Formula & Symmetry & System & Functional & Energy difference ΔE with respect to the I422 arrangement having 100% dissimilar-atom pairs [meV per atom] \\
\hline
tetragonal H2I4KRb & I422, No. 97 & I422-ordered, unlike-pair fraction 33% & hybrid DFT (HSE06) & -0.842 \\